compound	symmetry	case	theory	remark	threshold defect concentration (lowering the lattice thermal conductivity at 300 K by 10%) [cm⁻³]	threshold defect concentration (lowering the lattice thermal conductivity at 300 K by 50%) [cm⁻³]
zinc-blende Ge0.5Si0.5	F-43m	silver-for-germanium substitution (Ag_Ge), ordered model, q = -1, without phonon-carrier scattering	HSE06 (partly with r²SCAN force constants) + T-matrix and Boltzmann transport	the same calculation in r2SCAN missed its lab check on dopants that give free carriers; rough, as its electronic state depends on the k-points; the real, disordered material conducts heat much less well; the force constants are rough	5.5e+17	1.5e+19
cubic AlSb	-	molybdenum-for-aluminum substitution (Mo_Al), +1 charge state with 2 unpaired e⁻, excluding scattering by free carriers	r²SCAN + T-matrix and Boltzmann transport	this method missed its lab check on dopants that give free carriers; the defect's scattering is probably a little low; leaves out scattering by the defect's spin or reorientation	5.5e+18	7.7e+19
zinc-blende InAs	F-43m	Mn on In's site, charge -1, 5 unpaired electrons, no free-carrier scattering	r²SCAN + T-matrix and Boltzmann transport	this method missed its lab check on dopants that give free carriers; the defect's scattering is probably a little low; leaves out scattering by the defect's spin or reorientation; the change in the bonds probably reaches beyond the atoms calculated; the host's gap nearly or wholly closes in this functional	2.8e+19	4.6e+20
β-Ga2O3	C2/m	interstitial Zn, charge +2, no free-carrier scattering, averaged over directions	r²SCAN + T-matrix and Boltzmann transport	this method missed its lab check on dopants that give free carriers; the defect's scattering is probably a little low	2.1e+19	3.6e+20
β-Si3N4	P63/m	V on Si's site, charge +1, no free-carrier scattering, averaged over directions	PBEsol (partly with r²SCAN force constants) + T-matrix and Boltzmann transport	the same calculation in r2SCAN missed its lab check on dopants that give free carriers; the defect's scattering is probably a little low; this method makes the pure crystal's conductivity far too high; a defect's relative effect may be much too large	1.3e+19	1.8e+20
3C-SiC	F-43m	Au on C's site, charge +1, no free-carrier scattering	HSE06 (partly with r²SCAN force constants) + T-matrix and Boltzmann transport	the same calculation in r2SCAN missed its lab check on dopants that give free carriers; the defect's scattering is probably a little low; rough, as its electronic state depends on the k-points; the force constants are rough	2e+18	2.7e+19
zinc-blende GaSb	F-43m	interstitial Cu, charge +1, no free-carrier scattering	r²SCAN + T-matrix and Boltzmann transport	this method missed its lab check on dopants that give free carriers; the defect's scattering is probably a little low	1.6e+19	2.3e+20